Computed values

According to rev-vdW-DF2, the band of the Si-O stretch of O bonded to Ge and Si (mixed with the bend of OH bonded to Ge; Ge-O stretch of O bonded to Ge and Si; 2 modes per cell) at the reacting site before the step Ge-O-H* + HfCl4 → Ge-O-HfCl3* + HCl (earlier: GeCl4 binds at O-H and loses Cl as HCl, then H2O replaces the grafted group's Cl with OH, releasing HCl (three times)) on α-cristobalite SiO2(101) with 4.9 single silanols per nm² (1.6 nm² cell) has an average bond length for the stretching mode of 1.614 angstrom.